Pb2(VO)3(SeO3)5 [Pnma] / LDA / formation enthalpy: -1.60 eV per atom